Relaxed structures from a DFT study of Cd on Al's site at the Sb core of the 90° Shockley partial in AlSb (F-43m)

They can include metastable forms and reference structures, such as a clean host or a free molecule. Learned potentials proposed many of the starting structures, and made any amorphous part.

The host after the guest has left (288 Al and 288 Sb atoms), relaxed in r2SCAN:
576
Lattice="21.3824 -21.4636 0.0156 23.9224 21.4636 -0.0279 0 0 17.4789" pbc="T T T"
Al 24.754 -17.439 0.042
Sb 24.641 -14.761 0.021
Sb 17.079 -14.736 0.044
Al 19.609 -13.845 0.034
Sb 11.961 -11.166 0.041
Sb 19.567 -11.164 0.018
Al 14.5 -10.253 0.012
Al 22.095 -10.277 0.005
Al 9.364 -6.667 0.034
Sb 39.465 -4.121 0.033
Sb 9.269 -3.99 0.035
Al 4.162 -3.129 0.049
Sb 41.667 -0.463 0.042
Al 39.164 0.451 0.015
Al 41.126 4.049 0.049
Sb 18.206 6.745 -0.009
Sb 33.34 6.651 0.031
Al 20.705 7.627 -0.013
Al 35.881 7.588 0.027
Sb 20.719 10.297 0.006
Sb 28.269 10.268 -0.002
Al 15.718 11.112 0.016
Al 23.226 11.19 0.002
Al 30.801 11.167 0.017
Sb 23.176 13.865 0.021
Sb 30.766 13.854 0.011
Al 18.176 14.681 0.013
Al 25.69 14.755 0.015
Sb 25.567 17.431 0.028
Al 20.539 18.317 0.034
Sb 22.256 -18.34 0.061
Sb 3.784 -0.461 0.142
Al 8.653 0.422 0.078
Al 1.239 0.452 0.109
Sb 38.603 3.097 0.077
Al 33.324 3.949 0.066
Sb 15.69 13.769 0.063
Al 34.715 -3.292 0.193
Al 15.1 0.67 0.304
Sb 35.265 -0.69 0.727
Al 12.738 0.655 1.395
Sb 13.322 -3.89 2.021
Sb 31.316 -0.512 2.02
Al 26.469 0.465 2.027
Sb 30.826 -11.195 2.147
Al 28.384 -6.735 2.147
Al 13.26 -6.593 2.125
Sb 28.48 -4.055 2.129
Al 30.989 -3.191 2.137
Al 15.969 -3.064 2.148
Al 23.548 -3.112 2.139
Sb 37.852 -0.657 2.065
Sb 23.911 -0.445 2.115
Sb 26.845 3.126 2.129
Sb 11.95 3.163 2.052
Al 29.424 3.991 2.136
Al 14.396 4.139 2.135
Al 9.479 7.616 2.109
Al 21.001 -17.425 2.242
Sb 20.872 -14.751 2.217
Sb 28.369 -14.737 2.169
Al 15.757 -13.883 2.224
Al 23.387 -13.862 2.202
Sb 15.749 -11.181 2.205
Sb 23.341 -11.186 2.187
Al 33.346 -10.382 2.157
Al 18.29 -10.277 2.203
Al 25.85 -10.286 2.177
Al 10.695 -10.228 2.227
Sb 33.331 -7.735 2.151
Sb 18.328 -7.588 2.199
Sb 25.873 -7.612 2.163
Sb 10.705 -7.516 2.213
Al 20.871 -6.701 2.179
Sb 5.484 -4.006 2.238
Sb 21.005 -4.019 2.173
Al 38.242 -3.301 2.241
Sb 16.562 -0.447 2.234
Al 19.058 0.447 2.18
Sb 4.614 3.108 2.207
Sb 19.311 3.122 2.165
Al 37.185 3.898 2.24
Al 21.821 4.032 2.157
Al 7.074 4.065 2.15
Sb 37.136 6.618 2.209
Sb 21.932 6.71 2.171
Sb 29.514 6.68 2.166
Sb 14.461 6.779 2.165
Al 16.968 7.609 2.18
Al 24.45 7.61 2.167
Al 32.067 7.563 2.224
Sb 16.971 10.266 2.203
Sb 24.482 10.29 2.187
Sb 32.093 10.27 2.205
Al 19.463 11.172 2.197
Al 27.007 11.182 2.187
Sb 19.409 13.843 2.222
Sb 26.972 13.866 2.201
Al 21.904 14.747 2.21
Al 29.499 14.774 2.205
Sb 21.77 17.421 2.232
Al 24.265 18.327 2.214
Sb 23.894 20.999 2.245
Sb 18.485 -18.324 2.257
Al 35.822 -6.881 2.287
Al 8.011 -3.048 2.263
Al 5.1 0.451 2.295
Al 42.744 0.468 2.274
Sb 34.532 3.042 2.31
Sb 35.784 -4.233 2.406
Sb 7.7 -0.376 2.432
Al 33.747 0.468 2.563
Sb 12.783 -0.406 3.93
Al 30.053 0.446 4.141
Al 29.574 -10.353 4.336
Sb 29.556 -7.699 4.331
Sb 14.503 -7.516 4.346
Al 32.077 -6.934 4.331
Al 24.634 -6.714 4.342
Sb 32.064 -4.3 4.291
Sb 24.751 -4.037 4.323
Al 27.267 -3.139 4.299
Al 12.166 -3 4.267
Sb 27.554 -0.465 4.258
Al 22.703 0.461 4.339
Sb 15.566 3.108 4.3
Sb 23.054 3.128 4.341
Al 18.067 4.007 4.345
Al 25.594 4.034 4.325
Al 10.747 4.101 4.263
Sb 25.712 6.714 4.348
Sb 10.727 6.756 4.28
Al 13.223 7.618 4.346
Sb 13.212 10.262 4.342
Sb 22.258 -18.341 4.421
Al 24.759 -17.443 4.406
Sb 17.06 -14.762 4.406
Sb 24.629 -14.772 4.385
Al 19.593 -13.866 4.397
Al 27.129 -13.882 4.368
Sb 11.959 -11.182 4.405
Sb 19.559 -11.185 4.382
Sb 27.07 -11.216 4.357
Al 22.085 -10.295 4.369
Al 14.486 -10.226 4.379
Sb 22.117 -7.616 4.357
Al 17.067 -6.655 4.381
Al 9.45 -6.543 4.404
Sb 17.165 -3.966 4.382
Sb 9.481 -3.812 4.408
Al 4.131 -3.139 4.412
Al 19.755 -3.103 4.356
Sb 3.752 -0.469 4.414
Sb 41.385 -0.46 4.399
Sb 20.151 -0.442 4.422
Al 15.287 0.422 4.397
Al 1.218 0.45 4.426
Sb 30.659 3.071 4.351
Sb 38.544 3.106 4.423
Sb 8.252 3.243 4.364
Al 41.095 4.022 4.398
Sb 33.322 6.64 4.44
Sb 18.176 6.682 4.361
Al 20.678 7.593 4.359
Al 28.252 7.603 4.354
Al 35.872 7.569 4.396
Sb 20.704 10.27 4.378
Sb 28.296 10.295 4.369
Al 15.72 11.109 4.396
Al 23.211 11.174 4.374
Al 30.833 11.211 4.388
Sb 15.687 13.761 4.45
Sb 23.162 13.851 4.393
Sb 30.838 13.919 4.382
Al 18.154 14.713 4.418
Al 25.674 14.744 4.384
Sb 25.543 17.419 4.395
Al 20.496 18.341 4.412
Sb 39.421 -4.077 4.486
Al 38.758 0.431 4.451
Al 33.272 3.937 4.487
Al 34.474 -3.33 4.556
Al 8.829 0.653 4.708
Sb 33.917 -0.706 4.995
Al 11.193 0.643 5.784
Sb 31.274 -0.744 6.169
Sb 11.923 3.157 6.431
Sb 30.825 -11.213 6.518
Al 33.34 -10.381 6.54
Al 25.831 -10.314 6.538
Sb 33.321 -7.74 6.53
Sb 18.341 -7.59 6.549
Sb 25.836 -7.645 6.529
Al 28.346 -6.796 6.514
Al 20.88 -6.706 6.542
Sb 28.388 -4.13 6.49
Sb 21.01 -4.03 6.527
Sb 13.312 -3.886 6.542
Al 30.901 -3.376 6.454
Al 23.548 -3.122 6.513
Sb 23.91 -0.457 6.516
Al 26.419 0.485 6.462
Sb 19.281 3.112 6.537
Sb 26.832 3.14 6.521
Al 14.416 4.029 6.499
Al 21.803 4.017 6.524
Al 29.404 4.014 6.528
Sb 14.444 6.697 6.517
Sb 21.925 6.697 6.539
Al 9.483 7.595 6.481
Al 16.946 7.577 6.546
Al 24.443 7.6 6.535
Sb 18.464 -18.33 6.61
Al 20.987 -17.438 6.599
Sb 20.86 -14.762 6.583
Sb 28.363 -14.738 6.568
Al 23.376 -13.878 6.571
Al 15.794 -13.84 6.589
Sb 15.766 -11.152 6.56
Sb 23.322 -11.203 6.557
Al 18.306 -10.27 6.565
Al 10.697 -10.233 6.589
Sb 10.706 -7.522 6.584
Al 35.798 -6.833 6.634
Al 13.256 -6.592 6.552
Sb 5.462 -4.036 6.58
Al 7.976 -3.069 6.574
Al 15.927 -3.032 6.593
Al 4.889 0.439 6.628
Al 18.84 0.454 6.601
Al 42.686 0.454 6.587
Sb 4.604 3.115 6.578
Al 37.266 4.017 6.626
Al 7.076 4.067 6.576
Sb 29.507 6.697 6.55
Sb 37.184 6.702 6.586
Al 32.061 7.573 6.615
Sb 16.963 10.241 6.574
Sb 24.478 10.279 6.553
Sb 32.092 10.276 6.583
Al 19.455 11.162 6.566
Al 27.002 11.171 6.554
Sb 19.407 13.836 6.595
Sb 26.963 13.85 6.562
Al 21.898 14.758 6.576
Al 29.488 14.752 6.56
Sb 21.764 17.439 6.594
Al 24.263 18.339 6.579
Sb 23.888 21.012 6.578
Sb 35.72 -4.17 6.723
Al 38.135 -3.151 6.654
Sb 37.66 -0.483 6.739
Sb 7.377 -0.45 6.666
Sb 34.716 3.086 6.671
Sb 16.23 -0.362 6.758
Al 35.104 0.452 7.037
Sb 11.151 -0.436 8.299
Al 30.277 0.42 8.437
Al 11.792 -3.031 8.631
Sb 27.703 -0.464 8.578
Al 10.757 4.091 8.628
Al 27.115 -13.853 8.74
Sb 27.063 -11.196 8.728
Al 29.575 -10.354 8.703
Al 22.091 -10.282 8.743
Sb 29.559 -7.702 8.7
Sb 14.539 -7.56 8.715
Sb 22.117 -7.602 8.734
Al 32.078 -6.928 8.712
Al 17.095 -6.684 8.739
Al 24.638 -6.711 8.718
Sb 32.066 -4.296 8.655
Sb 17.226 -4.009 8.727
Sb 24.756 -4.03 8.703
Al 19.792 -3.121 8.723
Al 27.277 -3.13 8.671
Sb 20.175 -0.461 8.717
Al 22.702 0.463 8.694
Sb 8.312 3.111 8.73
Sb 23.039 3.129 8.714
Sb 30.737 3.064 8.678
Sb 15.646 3.258 8.721
Al 25.576 4.038 8.706
Al 18.135 4.083 8.725
Sb 10.718 6.743 8.667
Sb 18.206 6.739 8.733
Sb 25.696 6.713 8.725
Al 13.225 7.587 8.701
Al 20.705 7.624 8.726
Al 28.235 7.594 8.734
Sb 13.213 10.238 8.707
Sb 20.722 10.293 8.744
Sb 28.269 10.275 8.744
Al 23.226 11.191 8.738
Al 25.691 14.758 8.748
Sb 22.245 -18.345 8.785
Al 24.745 -17.45 8.774
Sb 24.626 -14.776 8.756
Sb 17.082 -14.727 8.778
Al 19.61 -13.843 8.77
Sb 11.96 -11.164 8.78
Sb 19.564 -11.163 8.756
Al 14.502 -10.251 8.75
Al 9.369 -6.668 8.772
Sb 9.274 -3.991 8.773
Sb 39.4 -4.046 8.821
Al 4.165 -3.126 8.777
Sb 41.505 -0.447 8.811
Al 1.224 0.447 8.801
Al 8.661 0.423 8.813
Sb 38.6 3.148 8.808
Al 33.364 3.896 8.844
Al 41.129 4.058 8.773
Sb 33.352 6.614 8.801
Al 35.885 7.591 8.773
Al 15.711 11.124 8.753
Al 30.804 11.169 8.766
Sb 15.672 13.787 8.795
Sb 23.178 13.867 8.752
Sb 30.77 13.855 8.754
Al 18.143 14.737 8.772
Sb 25.57 17.434 8.752
Al 20.494 18.343 8.781
Al 34.484 -3.336 8.929
Sb 3.775 -0.46 8.856
Al 38.955 0.48 8.864
Al 15.102 0.671 9.047
Sb 34.081 -0.701 9.35
Al 12.738 0.657 10.137
Sb 31.404 -0.708 10.532
Sb 13.322 -3.889 10.763
Al 30.949 -3.341 10.824
Al 26.491 0.468 10.794
Sb 11.949 3.165 10.794
Sb 28.368 -14.738 10.908
Al 23.389 -13.865 10.94
Sb 23.336 -11.19 10.927
Sb 30.828 -11.198 10.889
Sb 15.774 -11.139 10.946
Al 33.35 -10.383 10.908
Al 18.312 -10.252 10.945
Al 25.844 -10.302 10.918
Sb 33.334 -7.738 10.904
Sb 18.34 -7.568 10.941
Sb 25.856 -7.631 10.903
Al 28.368 -6.778 10.885
Al 20.883 -6.69 10.924
Al 13.261 -6.592 10.866
Sb 28.429 -4.105 10.856
Sb 21.015 -4.011 10.921
Al 15.969 -3.064 10.893
Al 23.559 -3.107 10.894
Sb 23.93 -0.441 10.877
Al 19.05 0.447 10.937
Sb 4.609 3.108 10.941
Sb 19.306 3.121 10.911
Sb 26.859 3.13 10.874
Al 21.813 4.034 10.904
Al 29.445 3.985 10.869
Al 7.071 4.064 10.888
Al 14.393 4.144 10.878
Sb 21.93 6.709 10.911
Sb 29.523 6.676 10.906
Sb 14.458 6.785 10.911
Al 9.479 7.614 10.852
Al 16.966 7.612 10.917
Al 24.444 7.617 10.91
Sb 16.969 10.27 10.933
Sb 24.481 10.295 10.924
Al 19.462 11.176 10.927
Al 27.005 11.19 10.928
Sb 19.413 13.847 10.941
Sb 26.974 13.873 10.936
Al 21.908 14.752 10.937
Al 29.5 14.781 10.941
Sb 21.78 17.426 10.944
Al 24.275 18.329 10.935
Sb 23.925 21.002 10.944
Sb 18.492 -18.31 10.984
Al 21.006 -17.42 10.971
Sb 20.876 -14.747 10.953
Al 15.809 -13.828 10.968
Al 10.698 -10.226 10.969
Sb 10.706 -7.514 10.954
Al 35.813 -6.824 11.005
Sb 5.485 -4 10.97
Al 38.17 -3.137 11.019
Al 8.013 -3.045 10.998
Sb 16.556 -0.447 10.984
Al 5.099 0.452 11.014
Al 42.792 0.484 10.952
Al 37.303 4.033 10.999
Sb 37.197 6.716 10.958
Al 32.081 7.552 10.977
Sb 32.1 10.263 10.951
Sb 35.748 -4.16 11.095
Sb 37.772 -0.462 11.101
Sb 34.767 3.057 11.056
Sb 7.701 -0.373 11.163
Al 35.205 0.422 11.454
Sb 12.773 -0.404 12.673
Al 30.353 0.437 12.816
Sb 27.772 -0.458 12.933
Sb 32.092 -4.268 13.036
Al 27.323 -3.119 13.046
Al 12.162 -2.999 13.008
Sb 15.561 3.109 13.04
Sb 30.766 3.081 13.044
Al 10.745 4.105 13.005
Sb 10.727 6.761 13.025
Al 24.759 -17.44 13.145
Sb 24.634 -14.768 13.126
Sb 17.101 -14.722 13.15
Al 27.133 -13.876 13.109
Al 19.626 -13.839 13.14
Sb 19.58 -11.161 13.124
Sb 27.078 -11.209 13.099
Al 22.104 -10.277 13.113
Al 29.582 -10.342 13.079
Al 14.496 -10.212 13.123
Sb 29.573 -7.686 13.075
Sb 22.138 -7.598 13.101
Sb 14.508 -7.505 13.089
Al 32.093 -6.905 13.083
Al 24.657 -6.697 13.088
Al 17.074 -6.647 13.124
Al 9.448 -6.539 13.144
Sb 17.171 -3.961 13.126
Sb 24.796 -4.017 13.069
Sb 9.476 -3.808 13.148
Al 4.136 -3.136 13.145
Al 19.762 -3.098 13.102
Sb 3.771 -0.465 13.14
Al 15.277 0.423 13.14
Al 1.246 0.459 13.136
Al 22.721 0.463 13.093
Sb 23.057 3.132 13.081
Sb 8.247 3.247 13.105
Al 18.061 4.011 13.086
Al 25.596 4.037 13.061
Al 41.154 4.067 13.148
Sb 18.173 6.686 13.098
Sb 25.712 6.719 13.086
Al 13.221 7.629 13.093
Al 20.676 7.593 13.095
Al 28.252 7.607 13.086
Al 35.897 7.593 13.145
Sb 13.213 10.277 13.098
Sb 20.706 10.267 13.105
Sb 28.295 10.299 13.105
Al 15.722 11.126 13.121
Al 23.211 11.176 13.109
Al 30.832 11.22 13.122
Sb 23.167 13.852 13.12
Sb 30.835 13.927 13.119
Al 18.171 14.725 13.131
Al 25.678 14.747 13.119
Sb 25.55 17.422 13.122
Al 20.543 18.34 13.137
Sb 22.257 -18.336 13.157
Sb 11.967 -11.163 13.151
Sb 39.458 -4.064 13.159
Sb 20.164 -0.438 13.171
Sb 41.641 -0.442 13.156
Al 39.133 0.509 13.153
Sb 38.632 3.157 13.178
Al 33.403 3.888 13.215
Sb 33.367 6.608 13.169
Sb 15.698 13.781 13.155
Al 34.523 -3.333 13.313
Al 8.817 0.655 13.449
Sb 34.189 -0.699 13.816
Al 11.182 0.643 14.524
Sb 31.478 -0.656 14.94
Sb 28.472 -4.079 15.241
Al 30.994 -3.284 15.209
Sb 24.002 -0.45 15.231
Al 26.552 0.467 15.152
Sb 26.861 3.133 15.235
Sb 11.92 3.155 15.171
Al 14.413 4.028 15.239
Al 29.433 4.001 15.217
Al 9.486 7.609 15.225
Sb 20.879 -14.747 15.33
Sb 28.367 -14.729 15.31
Al 23.393 -13.862 15.315
Al 15.814 -13.827 15.33
Sb 23.343 -11.185 15.301
Sb 30.833 -11.194 15.264
Sb 15.777 -11.14 15.303
Al 18.317 -10.259 15.306
Al 25.851 -10.289 15.281
Al 33.342 -10.341 15.293
Al 10.697 -10.226 15.33
Sb 33.336 -7.689 15.294
Sb 18.352 -7.58 15.29
Sb 25.872 -7.616 15.274
Sb 10.704 -7.516 15.326
Al 28.386 -6.752 15.259
Al 20.892 -6.696 15.283
Al 13.255 -6.589 15.294
Sb 5.455 -4.033 15.322
Sb 21.033 -4.02 15.266
Sb 13.31 -3.883 15.283
Al 38.235 -3.173 15.346
Al 7.97 -3.067 15.316
Al 23.578 -3.109 15.251
Al 15.925 -3.031 15.332
Sb 38.003 -0.484 15.321
Al 18.838 0.457 15.337
Al 42.856 0.483 15.335
Sb 4.601 3.119 15.321
Sb 19.28 3.116 15.274
Al 21.802 4.023 15.26
Al 7.074 4.073 15.318
Sb 14.444 6.696 15.257
Sb 21.923 6.703 15.277
Sb 29.518 6.689 15.265
Sb 37.208 6.715 15.33
Al 16.943 7.584 15.282
Al 24.442 7.603 15.271
Al 32.069 7.577 15.318
Sb 16.962 10.249 15.303
Sb 24.475 10.283 15.291
Sb 32.093 10.28 15.308
Al 19.461 11.151 15.293
Al 27 11.172 15.291
Sb 19.424 13.82 15.303
Sb 26.959 13.853 15.302
Al 21.914 14.747 15.311
Al 29.484 14.755 15.299
Sb 21.795 17.423 15.321
Al 24.289 18.333 15.318
Sb 24.004 21.015 15.329
Sb 18.491 -18.318 15.368
Al 21.007 -17.424 15.35
Al 35.842 -6.852 15.367
Sb 35.819 -4.202 15.439
Sb 7.367 -0.448 15.41
Al 4.877 0.441 15.375
Sb 34.787 3.06 15.445
Al 37.315 4.032 15.37
Sb 16.229 -0.362 15.497
Al 35.55 0.475 15.772
Sb 11.143 -0.436 17.04
Al 30.375 0.457 17.238
Sb 27.783 -0.456 17.318
Al 29.604 -10.294 17.446
Sb 29.62 -7.624 17.447
Sb 32.196 -4.086 17.447
Sb 24.786 -4.018 17.441
Al 27.315 -3.115 17.418
Al 11.788 -3.031 17.371
Sb 20.194 -0.459 17.437
Al 22.729 0.462 17.395
Sb 23.048 3.129 17.44
Sb 30.72 3.109 17.402
Al 25.59 4.029 17.424
Al 10.756 4.09 17.367
Sb 10.718 6.743 17.406
Al 13.225 7.587 17.439
Sb 13.217 10.238 17.443
Al 27.129 -13.826 17.482
Sb 27.092 -11.161 17.47
Sb 14.539 -7.561 17.454
Sb 22.127 -7.597 17.474
Al 32.131 -6.766 17.466
Al 17.094 -6.685 17.477
Al 24.651 -6.7 17.458
Sb 17.228 -4.009 17.462
Al 19.794 -3.119 17.453
Sb 8.311 3.111 17.47
Sb 15.648 3.256 17.457
Al 18.135 4.088 17.462
Sb 25.7 6.706 17.454
Al 28.241 7.583 17.458
